Relaxed structures from a DFT study of a C vacancy near the interface of nitrided SiO2 on the polar faces of 4H-SiC

They can include metastable forms and reference structures, such as a clean host or a free molecule. Learned potentials proposed many of the starting structures, and made any amorphous part.

A periodic cell (C82H3N13O62Si122, charge +2), relaxed in r2SCAN:
282
Lattice="11.0972 0 0 -0.4268 11.089 0 -0.4669 -0.38 26.8402" pbc="T T T"
C 7.959 0.677 0.537
C 2.006 2.077 0.706
C 3.301 7.322 0.706
C 0.228 7.943 0.674
C 10.119 2.935 0.789
C 6.379 6.483 0.761
N 4.968 1.396 0.932
C 1.223 5.067 0.86
N 8.425 8.754 0.889
N 10.524 10.976 0.892
N 7.086 3.59 0.973
N 4.188 4.304 0.969
N 9.264 5.812 1.012
N 2.398 10.278 0.953
Si 9.714 1.136 1.305
Si 5.09 7.855 1.298
Si 1.987 8.557 1.335
Si 10.085 9.283 1.291
Si 7.199 9.96 1.28
Si 1.521 0.365 1.355
Si 6.675 1.89 1.355
Si 3.716 2.628 1.353
Si 0.75 3.343 1.42
Si 8.779 4.124 1.429
Si 5.842 4.756 1.433
Si 2.945 5.526 1.424
Si 8.08 7.052 1.406
Si 3.964 10.896 1.419
Si -0.148 6.249 1.462
C 1.569 0.384 3.244
C 9.672 1.13 3.206
C 6.701 1.856 3.238
C 3.709 2.597 3.249
N 5.006 7.786 3.21
C 2.014 8.493 3.225
C 10.137 9.235 3.203
C 7.104 10.004 3.181
C 4.161 10.703 3.243
C 0.742 3.343 3.286
C 8.826 4.086 3.294
C 5.853 4.849 3.294
C 2.893 5.587 3.288
C -0.121 6.29 3.312
C 7.964 7.055 3.275
Si 6.287 0.151 3.891
Si 3.261 0.889 3.901
Si 0.291 1.614 3.894
Si 8.404 2.355 3.898
Si 5.419 3.092 3.907
Si 2.446 3.834 3.921
Si 10.543 4.563 3.93
Si 7.562 5.321 3.934
Si 4.576 6.032 3.926
Si 1.582 6.787 3.921
Si 9.694 7.539 3.915
Si 6.73 8.293 3.893
Si 3.69 9.007 3.887
Si 0.726 9.745 3.886
Si 8.855 10.486 3.852
C 8.834 10.477 5.746
C 6.277 0.137 5.773
C 3.293 0.871 5.779
C 0.299 1.608 5.774
C 8.411 2.35 5.78
C 5.432 3.097 5.784
C 2.448 3.837 5.793
C 10.547 4.57 5.8
C 7.559 5.323 5.801
C 4.583 6.075 5.782
C 1.586 6.792 5.797
C 9.687 7.537 5.79
C 6.687 8.279 5.763
C 3.72 8.997 5.758
C 0.73 9.736 5.77
Si 1.577 0.371 6.409
Si 9.689 1.112 6.402
Si 6.709 1.864 6.426
Si 3.729 2.606 6.421
Si 0.733 3.337 6.418
Si 8.836 4.082 6.419
Si 5.859 4.823 6.433
Si 2.87 5.565 6.427
Si -0.131 6.302 6.423
Si 7.984 7.043 6.432
Si 4.996 7.784 6.439
Si 2.003 8.51 6.434
Si 10.118 9.256 6.421
Si 7.13 10.002 6.417
Si 4.146 10.732 6.422
C 1.587 0.367 8.277
C 9.691 1.104 8.271
C 6.706 1.863 8.303
C 3.733 2.603 8.287
C 0.738 3.338 8.287
C 8.828 4.09 8.28
C 5.847 4.824 8.307
C 2.881 5.564 8.292
C -0.132 6.31 8.288
C 7.981 7.047 8.31
C 4.994 7.779 8.309
C 2.01 8.513 8.317
C 10.121 9.262 8.303
C 7.128 9.994 8.296
C 4.141 10.726 8.303
Si -0.115 -0.103 8.945
Si 7.988 0.631 8.944
Si 4.998 1.368 8.948
Si 2.035 2.081 8.898
Si 10.095 2.839 8.877
Si 7.133 3.594 8.946
Si 1.165 5.096 8.901
Si 9.27 5.805 8.945
Si 4.145 4.327 8.959
Si 6.275 6.547 8.957
Si 3.288 7.28 8.969
Si 0.293 8.023 8.962
Si 8.415 8.774 8.95
Si 5.422 9.498 8.957
Si 2.431 10.238 8.964
C 10.088 2.838 10.719
C -0.106 -0.095 10.841
C 7.99 0.635 10.832
C 4.994 1.368 10.834
C 2.046 2.071 10.751
C 7.14 3.599 10.832
C 1.168 5.109 10.754
C 9.274 5.803 10.838
C 6.277 6.547 10.842
C 8.417 8.782 10.835
C 5.416 9.487 10.847
C 4.149 4.33 10.858
C 3.282 7.272 10.865
C 0.282 8.02 10.861
C 2.426 10.232 10.866
Si 0.734 3.337 11.165
Si 9.712 1.146 11.45
Si 1.592 0.397 11.516
Si 6.702 1.875 11.454
Si 3.706 2.602 11.476
Si 8.868 4.066 11.452
Si 5.867 4.823 11.492
Si 2.847 5.542 11.504
Si -0.118 6.279 11.503
Si 7.992 7.05 11.451
Si 4.988 7.754 11.507
Si 1.987 8.499 11.5
Si 10.121 9.283 11.489
Si 7.122 10.002 11.468
Si 4.143 10.729 11.475
C 0.737 3.331 12.887
C 9.728 1.173 13.342
C 6.687 1.887 13.317
C 8.001 7.061 13.309
C 7.113 10.012 13.349
C 3.692 2.613 13.378
C 8.904 4.053 13.365
C 5.907 4.834 13.399
C 2.829 5.506 13.435
C 4.971 7.726 13.421
C 1.971 8.489 13.377
C 10.115 9.315 13.393
C 4.141 10.716 13.359
C 1.595 0.419 13.499
C -0.124 6.256 13.45
Si 0.361 1.841 13.913
Si 8.409 2.361 13.94
Si 2.216 3.738 13.904
Si -0.371 4.386 13.917
Si 7.665 5.334 13.938
Si 3.687 8.987 13.941
Si 6.258 0.163 13.962
Si 3.337 0.891 14.021
Si 5.425 3.131 14.004
Si 9.679 7.587 13.972
Si 6.702 8.267 13.985
Si 8.807 10.556 13.959
Si 4.556 5.966 14.069
Si 1.571 6.737 14.096
Si 0.721 9.747 14.085
C 0.739 3.301 15.208
O 7.957 5.457 15.55
H 6.711 8.26 15.465
O 3.643 0.972 15.643
O 8.393 2.194 15.577
O 3.491 8.951 15.561
O 8.558 10.741 15.592
N 6.305 0.414 15.703
O 4.559 5.686 15.706
N 9.506 7.782 15.681
N 5.379 3.108 15.761
N 0.74 9.433 15.829
N 1.642 6.803 15.87
Si 7.928 0.757 16.211
Si 5.061 1.469 16.311
H 0.724 3.275 16.297
Si 2.14 8.446 16.308
Si 8.995 6.322 16.445
Si 5.017 4.502 16.746
O 10.371 5.448 16.698
Si -0.619 8.783 16.713
Si 0.621 6.26 17.185
O 6.134 5.171 17.724
O 0.037 7.688 17.734
O 7.924 0.87 17.79
O 3.916 3.939 17.84
O 8.242 6.764 17.774
O 2.602 8.43 17.833
O 9.762 9.698 17.84
O 4.91 1.525 17.927
Si 6.887 6.346 18.536
O 1.17 5.659 18.611
O 5.972 7.675 18.697
Si 4.001 2.602 18.766
O 0.295 0.651 18.851
O 2.525 1.999 19.004
Si 10.018 10.473 19.231
Si 7.632 0.386 19.294
O 6.041 10.34 19.348
Si 2.483 8.858 19.371
O 2.091 10.425 19.396
Si 1.736 0.741 19.592
Si 5.547 8.832 19.747
O 9.016 -0.233 19.816
O 7.444 5.809 19.952
Si 0.697 6.381 20.024
O 3.96 8.771 20.01
O 10.158 6.218 20.135
O 1.445 7.839 20.105
O 7.417 1.735 20.161
O 4.642 2.835 20.227
O -0.374 9.793 20.569
Si 8.817 5.524 20.758
O 8.942 3.897 20.89
O 1.428 0.846 21.2
O 6.235 8.431 21.153
Si 7.935 2.711 21.354
O 1.218 5.654 21.391
Si 5.142 2.624 21.74
Si 0.213 10.651 21.833
O 6.565 3.377 21.938
O 5.424 1.071 22.148
O 8.584 6.147 22.231
O 7.58 10.43 22.172
O 8.67 1.835 22.516
Si 6.598 9.201 22.503
O 10.532 0.014 22.792
O 4.007 3.125 22.771
O 1.257 9.877 22.819
Si 8.98 0.32 22.992
Si 1.308 5.78 22.986
O 5.296 9.8 23.255
Si 5.265 0.231 23.513
Si 7.738 6.625 23.491
O 2.366 6.914 23.467
O 7.326 8.172 23.477
O 1.838 4.377 23.565
O 6.408 5.711 23.685
O -0.082 6.131 23.731
O 3.71 0.219 23.885
Si 3.195 3.667 24.037
Si 2.028 10.35 24.161
O 8.63 0.012 24.574
O 4.607 7.34 24.744
O 6.119 0.856 24.778
O 4.198 4.694 24.803
Si 5.299 5.868 24.826
O 8.643 6.548 24.82
Si 3.004 7.536 24.794
O 2.567 9.062 24.975
O 1.507 0.128 25.145
O 2.653 2.544 25.084
Si 10.133 6.053 25.075
O -0.065 2.159 25.198
O 8.246 2.371 25.361
Si 7.588 0.862 25.474
O 9.98 4.474 25.471
Si 1.417 1.66 25.654
Si 9.722 2.913 25.798
O -0.257 7.137 26.116
O 6.131 5.876 26.224
O 2.579 6.708 26.154
H 0.797 4.691 26.609

A periodic cell (C82H3N13O62Si122, charge +1, net moment 1 μB), relaxed in r2SCAN:
282
Lattice="11.0972 0 0 -0.4268 11.089 0 -0.4669 -0.38 26.8402" pbc="T T T"
C 3.322 7.277 0.446
Si 5.177 7.814 0.371
C 8.016 0.65 0.564
C 0.226 7.904 0.624
C 2.061 2.049 0.699
C 10.153 2.887 0.835
C 1.247 5.036 0.84
N 5.446 9.51 0.821
N 5.042 1.335 0.927
N 8.405 8.751 0.898
N 2.492 10.229 0.905
N 10.579 10.938 0.892
N 7.127 3.583 0.983
N 4.237 4.251 0.955
C 6.335 6.528 1.042
N 9.261 5.805 1.055
Si 2.059 8.517 1.223
Si 1.615 0.306 1.329
Si 9.759 1.093 1.322
Si 3.796 2.558 1.345
Si 3.004 5.514 1.324
Si 10.086 9.253 1.271
Si 7.136 9.961 1.255
Si 4.178 10.704 1.33
Si 6.716 1.869 1.351
Si 0.798 3.31 1.418
Si 5.874 4.761 1.408
Si -0.129 6.224 1.448
Si 8.065 7.053 1.42
Si 8.806 4.105 1.45
C 1.627 0.351 3.227
C 9.718 1.092 3.223
C 6.749 1.835 3.245
C 3.761 2.563 3.247
C 2.955 5.588 3.231
C 2.08 8.447 3.164
C 10.178 9.202 3.195
C 7.139 9.98 3.19
C 4.205 10.674 3.23
C 0.794 3.318 3.285
C 8.869 4.06 3.313
C 5.895 4.827 3.303
C -0.079 6.266 3.304
C 7.998 7.037 3.308
Si 0.781 9.713 3.849
Si 6.316 0.12 3.888
Si 3.328 0.837 3.883
Si 0.345 1.579 3.88
Si 8.448 2.324 3.9
Si 5.462 3.066 3.905
Si 2.507 3.813 3.891
Si 10.59 4.538 3.922
Si 7.6 5.3 3.939
Si 1.634 6.764 3.885
Si 9.737 7.517 3.916
Si 6.764 8.279 3.939
Si 3.742 8.989 3.91
Si 8.885 10.448 3.853
Si 4.623 6.017 3.961
C 6.314 0.117 5.784
C 3.332 0.85 5.775
C 0.343 1.583 5.77
C 8.451 2.326 5.788
C 5.472 3.074 5.789
C 2.491 3.822 5.777
C 10.588 4.548 5.798
C 7.595 5.301 5.813
C 4.617 6.044 5.813
C 1.628 6.77 5.78
C 9.728 7.514 5.795
C 6.731 8.262 5.805
C 3.748 8.982 5.786
C 0.772 9.709 5.752
C 8.874 10.451 5.754
Si 1.622 0.346 6.395
Si 9.732 1.087 6.397
Si 6.747 1.841 6.425
Si 3.765 2.582 6.409
Si 0.776 3.314 6.403
Si 8.875 4.059 6.415
Si 5.898 4.796 6.439
Si 2.901 5.543 6.424
Si -0.088 6.28 6.412
Si 8.025 7.019 6.439
Si 2.036 8.486 6.428
Si 10.159 9.234 6.413
Si 7.168 9.99 6.426
Si 4.182 10.718 6.424
Si 5.029 7.765 6.452
C 1.62 0.345 8.273
C 9.726 1.085 8.273
C 6.741 1.845 8.309
C 3.766 2.586 8.285
C 0.774 3.318 8.282
C 8.864 4.07 8.282
C 5.882 4.804 8.316
C 2.91 5.545 8.295
C -0.096 6.291 8.285
C 8.017 7.027 8.32
C 5.025 7.761 8.323
C 2.039 8.492 8.319
C 10.157 9.243 8.303
C 7.162 9.979 8.309
C 4.174 10.71 8.312
Si -0.081 -0.122 8.94
Si 8.023 0.615 8.945
Si 5.031 1.351 8.947
Si 2.068 2.061 8.891
Si 10.13 2.819 8.872
Si 7.168 3.575 8.946
Si 1.196 5.076 8.897
Si 9.305 5.786 8.942
Si 8.449 8.757 8.949
Si 4.176 4.308 8.955
Si 6.307 6.529 8.959
Si 3.317 7.261 8.969
Si 0.325 8.004 8.96
Si 5.454 9.482 8.961
Si 2.462 10.218 8.961
C 2.074 2.054 10.75
C 10.118 2.821 10.719
C -0.077 -0.111 10.842
C 8.02 0.621 10.838
C 5.022 1.353 10.838
C 7.169 3.584 10.835
C 1.194 5.091 10.754
C 9.303 5.787 10.839
C 6.304 6.532 10.846
C 8.445 8.767 10.838
C 4.175 4.314 10.858
C 3.308 7.257 10.869
C 0.309 8.004 10.864
C 5.444 9.473 10.854
C 2.454 10.215 10.869
Si 0.762 3.32 11.163
Si 9.741 1.131 11.449
Si 8.897 4.051 11.45
Si 8.02 7.035 11.447
Si 1.62 0.382 11.514
Si 6.73 1.86 11.454
Si 3.733 2.586 11.473
Si 5.893 4.808 11.488
Si 2.872 5.526 11.5
Si -0.091 6.263 11.5
Si 5.014 7.74 11.506
Si 2.012 8.483 11.501
Si 10.148 9.269 11.488
Si 7.15 9.988 11.469
Si 4.169 10.714 11.477
C 0.761 3.318 12.886
C 9.753 1.161 13.345
C 6.711 1.874 13.319
C 8.023 7.047 13.306
C 3.715 2.6 13.379
C 8.928 4.041 13.366
C 5.927 4.822 13.396
C 2.848 5.494 13.432
C 4.992 7.715 13.424
C 1.991 8.476 13.382
C 10.137 9.304 13.393
C 7.136 9.999 13.354
C 4.163 10.702 13.366
C 1.619 0.406 13.502
C -0.102 6.243 13.45
Si 0.385 1.829 13.914
Si 8.433 2.35 13.938
Si 2.24 3.726 13.902
Si -0.347 4.373 13.916
Si 7.683 5.321 13.932
Si 3.706 8.974 13.948
Si 6.281 0.152 13.964
Si 3.361 0.879 14.024
Si 5.448 3.12 14.001
Si 9.7 7.573 13.966
Si 6.724 8.253 13.984
Si 8.829 10.546 13.963
Si 4.574 5.955 14.058
Si 1.591 6.724 14.097
Si 0.74 9.735 14.086
C 0.763 3.292 15.208
O 7.954 5.447 15.547
H 6.734 8.244 15.464
O 3.666 0.966 15.648
O 8.416 2.19 15.576
O 3.5 8.934 15.57
O 8.576 10.739 15.597
N 6.325 0.409 15.705
O 4.56 5.679 15.694
N 9.513 7.772 15.672
N 5.399 3.105 15.76
N 0.746 9.424 15.833
N 1.648 6.791 15.875
Si 7.946 0.757 16.215
Si 5.084 1.468 16.312
H 0.749 3.267 16.297
Si 2.145 8.435 16.317
Si 8.989 6.318 16.439
Si 5.023 4.501 16.736
O 10.362 5.441 16.689
Si -0.62 8.773 16.708
Si 0.612 6.25 17.18
O 6.122 5.2 17.709
O 0.039 7.682 17.729
O 7.921 0.891 17.792
O 3.926 3.939 17.83
O 8.231 6.777 17.759
O 2.594 8.431 17.846
O 9.731 9.666 17.834
O 4.941 1.534 17.929
Si 6.869 6.377 18.52
O 1.127 5.642 18.614
O 5.973 7.721 18.682
O 0.306 0.622 18.751
Si 4.007 2.601 18.757
O 2.529 1.982 18.923
Si 10.012 10.477 19.199
Si 7.633 0.426 19.306
Si 2.475 8.848 19.39
O 2.085 10.42 19.42
O 6.04 10.378 19.367
Si 1.724 0.745 19.531
O 9.027 -0.193 19.8
Si 5.549 8.862 19.754
O 7.395 5.825 19.934
Si 0.634 6.381 20.013
O 3.961 8.779 20.015
O 10.085 6.293 20.104
O 1.443 7.809 20.114
O 7.433 1.785 20.162
O 4.602 2.832 20.235
O -0.371 9.828 20.544
Si 8.762 5.593 20.767
O 8.92 3.971 20.93
O 1.361 0.937 21.113
O 6.254 8.461 21.152
Si 7.914 2.77 21.37
O 1.06 5.581 21.369
Si 5.113 2.688 21.759
Si 0.195 10.734 21.789
O 6.536 3.452 21.913
O 7.544 10.511 22.14
O 5.44 1.154 22.19
O 8.489 6.278 22.201
O 8.636 1.894 22.539
Si 6.59 9.266 22.494
O 10.507 0.076 22.744
O 1.292 10.026 22.748
O 3.976 3.226 22.767
Si 8.957 0.369 22.988
Si 0.998 5.775 22.963
O 5.261 9.842 23.212
O 1.393 7.268 23.448
Si 5.276 0.277 23.535
Si 7.654 6.711 23.489
O 7.342 8.286 23.504
O 1.966 4.674 23.616
O 6.274 5.88 23.6
O 3.867 7.01 23.615
O -0.441 5.656 23.674
O 3.723 0.328 23.897
Si 3.221 3.791 24.07
Si 2.046 10.442 24.117
Si 4.946 6.143 24.446
Si 2.589 7.553 24.468
O 8.638 -0.011 24.556
O 6.142 0.819 24.814
O 2.603 9.111 24.842
O 4.304 4.712 24.873
O 8.478 6.483 24.851
O 2.603 2.649 25.046
O 1.51 0.182 25.11
Si 9.959 5.936 25.105
O -0.058 2.199 25.211
O 8.246 2.306 25.398
Si 7.607 0.798 25.52
Si 1.432 1.703 25.658
O 9.806 4.425 25.651
O 5.225 7.164 25.689
Si 9.701 2.847 25.866
O 2.449 6.706 25.881
O -0.356 7.053 26.055
H 0.787 4.662 26.587

A periodic cell (C82H3N13O62Si122, charge -2), relaxed in r2SCAN:
282
Lattice="11.0972 0 0 -0.4268 11.089 0 -0.4669 -0.38 26.8402" pbc="T T T"
C 7.974 0.686 0.546
Si 4.905 7.84 0.478
C 6.339 6.513 0.589
C 2.032 2.044 0.725
C 0.238 7.927 0.726
C 10.136 2.918 0.814
N 5.371 9.553 0.807
N 4.996 1.384 0.924
C 1.22 5.057 0.92
N 8.361 8.777 0.878
N 2.446 10.231 0.948
N 10.539 10.953 0.899
N 7.097 3.597 0.953
N 4.174 4.285 0.981
N 9.235 5.821 1.022
C 3.32 7.294 0.991
Si 9.719 1.111 1.32
Si 10.041 9.261 1.29
Si 7.066 9.967 1.27
Si 1.575 0.298 1.372
Si 6.672 1.898 1.352
Si 3.754 2.601 1.383
Si 0.771 3.329 1.449
Si 8.77 4.131 1.431
Si 5.826 4.786 1.38
Si 7.991 7.071 1.387
Si 2.062 8.5 1.396
Si 4.118 10.748 1.367
Si 2.969 5.587 1.47
Si -0.169 6.244 1.497
C 9.654 1.103 3.223
C 6.703 1.835 3.245
C 10.105 9.219 3.212
C 7.048 9.973 3.169
C 4.105 10.809 3.246
C 1.55 0.37 3.264
C 3.685 2.603 3.278
C 0.74 3.327 3.317
C 8.829 4.073 3.304
C 5.866 4.752 3.27
C -0.137 6.293 3.349
C 7.861 7.055 3.258
C 2.027 8.521 3.304
C 2.918 5.581 3.355
Si 8.767 10.432 3.822
Si 6.253 0.122 3.858
Si 3.254 0.887 3.89
Si 0.272 1.591 3.887
Si 8.388 2.338 3.881
Si 5.413 3.065 3.883
Si 2.457 3.855 3.935
Si 10.537 4.559 3.925
Si 7.527 5.314 3.893
Si 4.71 6.064 3.946
Si 1.612 6.803 3.93
Si 9.604 7.53 3.887
Si 6.276 8.165 3.87
Si 3.835 9.077 3.915
Si 0.715 9.723 3.895
C 8.781 10.455 5.749
C 6.236 0.124 5.781
C 3.255 0.866 5.8
C 0.262 1.591 5.789
C 8.381 2.336 5.787
C 5.404 3.077 5.792
C 2.413 3.816 5.826
C 10.519 4.557 5.814
C 7.52 5.302 5.798
C 1.558 6.784 5.831
C 9.632 7.523 5.792
C 6.604 8.246 5.79
C 3.666 9.009 5.844
C 0.678 9.731 5.8
C 4.545 6.024 5.862
Si 1.546 0.359 6.401
Si 9.648 1.085 6.381
Si 6.674 1.842 6.406
Si 3.698 2.59 6.413
Si 0.702 3.32 6.409
Si 8.799 4.072 6.397
Si 5.819 4.802 6.432
Si 2.843 5.543 6.43
Si -0.166 6.299 6.402
Si 7.915 7.034 6.395
Si 1.967 8.513 6.434
Si 10.067 9.243 6.4
Si 7.069 9.965 6.38
Si 4.104 10.723 6.426
Si 4.934 7.759 6.458
C 1.552 0.358 8.295
C 9.654 1.089 8.277
C 6.675 1.85 8.314
C 3.704 2.595 8.307
C 0.702 3.325 8.305
C 8.795 4.077 8.286
C 5.821 4.804 8.335
C 2.838 5.551 8.324
C -0.171 6.3 8.297
C 7.94 7.032 8.315
C 1.965 8.503 8.35
C 10.078 9.248 8.313
C 7.086 9.978 8.303
C 4.108 10.726 8.336
C 4.947 7.763 8.357
Si -0.151 -0.118 8.93
Si 7.951 0.612 8.927
Si 4.968 1.36 8.947
Si 2.004 2.071 8.893
Si 10.06 2.825 8.865
Si 7.102 3.579 8.94
Si 1.126 5.087 8.898
Si 9.23 5.797 8.928
Si 8.372 8.759 8.934
Si 4.112 4.319 8.956
Si 6.237 6.534 8.953
Si 3.245 7.268 8.975
Si 0.253 8.013 8.955
Si 5.384 9.485 8.954
Si 2.397 10.227 8.961
C 10.058 2.827 10.726
C -0.138 -0.105 10.849
C 7.958 0.624 10.839
C 2.017 2.064 10.764
C 7.112 3.588 10.845
C 1.133 5.1 10.77
C 9.241 5.794 10.846
C 8.382 8.771 10.844
C 4.965 1.363 10.852
C 4.119 4.323 10.878
C 6.247 6.537 10.86
C 3.246 7.264 10.891
C 0.247 8.011 10.877
C 5.383 9.48 10.866
C 2.394 10.224 10.884
Si 0.703 3.328 11.161
Si 9.68 1.136 11.437
Si 6.673 1.865 11.449
Si 8.838 4.057 11.441
Si 7.961 7.041 11.447
Si 1.561 0.39 11.506
Si 3.677 2.595 11.474
Si 5.84 4.815 11.489
Si 2.814 5.535 11.504
Si -0.151 6.27 11.496
Si 4.957 7.746 11.503
Si 1.953 8.491 11.5
Si 10.086 9.274 11.479
Si 7.09 9.992 11.461
Si 4.112 10.723 11.472
C 0.711 3.324 12.891
C 9.701 1.166 13.344
C 6.66 1.88 13.325
C 7.977 7.055 13.321
C 3.665 2.609 13.393
C 8.88 4.046 13.368
C 5.885 4.83 13.414
C 4.945 7.721 13.434
C 1.942 8.486 13.392
C 10.088 9.31 13.399
C 7.085 10.006 13.357
C 4.112 10.713 13.37
C 1.568 0.416 13.511
C 2.802 5.5 13.456
C -0.149 6.25 13.466
Si 0.332 1.834 13.912
Si 8.384 2.356 13.931
Si 2.188 3.732 13.908
Si -0.398 4.379 13.913
Si 7.647 5.327 13.941
Si 3.662 8.985 13.94
Si 6.231 0.158 13.959
Si 3.311 0.887 14.025
Si 5.402 3.127 14.003
Si 9.657 7.581 13.969
Si 6.676 8.261 13.986
Si 8.781 10.55 13.952
Si 4.534 5.964 14.071
Si 1.548 6.736 14.104
Si 0.692 9.747 14.08
C 0.706 3.294 15.213
H 6.693 8.254 15.469
O 8.371 2.191 15.575
O 7.966 5.443 15.559
O 3.472 8.961 15.567
O 8.536 10.735 15.592
N 6.281 0.41 15.71
O 3.621 0.975 15.656
O 4.555 5.695 15.72
N 9.502 7.773 15.686
N 5.366 3.11 15.77
N 0.714 9.447 15.835
N 1.629 6.819 15.89
Si 7.907 0.753 16.2
Si 5.043 1.472 16.311
H 0.688 3.27 16.302
Si 2.117 8.469 16.309
Si 8.998 6.317 16.449
Si 5.021 4.51 16.748
O 10.373 5.454 16.746
Si -0.638 8.784 16.712
Si 0.621 6.282 17.213
O 6.139 5.177 17.734
O 0.028 7.71 17.748
O 7.92 0.87 17.776
O 3.922 3.958 17.849
O 8.238 6.776 17.769
O 2.579 8.504 17.836
O 9.727 9.693 17.839
O 4.897 1.533 17.931
O 1.205 5.704 18.635
Si 6.9 6.347 18.552
O 5.986 7.68 18.705
O 0.326 0.634 18.768
Si 4.006 2.62 18.775
O 2.515 2.039 18.985
Si 10.027 10.489 19.209
Si 7.648 0.419 19.293
O 6.071 10.356 19.349
Si 2.498 8.909 19.382
O 2.134 10.484 19.445
Si 1.728 0.78 19.575
O 9.044 -0.175 19.806
Si 5.577 8.847 19.76
O 7.483 5.802 19.948
O 3.983 8.799 19.993
O 7.46 1.797 20.11
O 10.188 6.236 20.115
Si 0.725 6.423 20.058
O 1.458 7.894 20.105
O 4.645 2.844 20.229
O -0.359 9.834 20.546
Si 8.856 5.555 20.784
O 8.997 3.925 20.914
O 6.269 8.438 21.146
O 1.346 0.937 21.153
Si 7.968 2.737 21.347
O 1.251 5.739 21.426
Si 5.194 2.66 21.741
Si 0.204 10.71 21.821
O 6.603 3.448 21.865
O 5.586 1.119 22.098
O 8.652 6.247 22.211
O 7.633 10.372 22.159
O 8.661 1.808 22.48
Si 6.618 9.171 22.529
O 1.314 9.969 22.735
O 10.53 0.025 22.795
O 4.073 3.112 22.785
Si 8.968 0.303 23.014
Si 1.306 5.793 23.047
O 5.324 9.852 23.224
O 4.669 7.02 23.416
Si 5.337 0.306 23.48
O 1.932 4.39 23.488
Si 7.808 6.597 23.536
O 7.302 8.133 23.51
O 3.751 0.4 23.674
O 6.601 5.561 23.7
O -0.13 5.98 23.724
O 2.143 7.016 23.666
Si 2.156 10.45 24.049
Si 3.26 3.691 24.059
Si 3.464 7.699 24.259
O 8.599 -0.023 24.566
O 2.95 9.177 24.628
Si 5.32 5.968 24.663
O 6.154 0.891 24.759
O 4.241 4.733 24.78
O 8.746 6.633 24.831
O 1.639 0.134 25.099
O 2.671 2.57 25.073
Si 10.178 6.02 25.14
O -0.02 2.129 25.213
O 8.311 2.329 25.334
Si 7.606 0.852 25.535
O 9.967 4.441 25.491
O 4.315 7.274 25.626
Si 1.472 1.653 25.696
Si 9.761 2.878 25.845
O 6.253 5.855 26.052
O -0.154 7.073 26.146
H 0.817 4.694 26.671
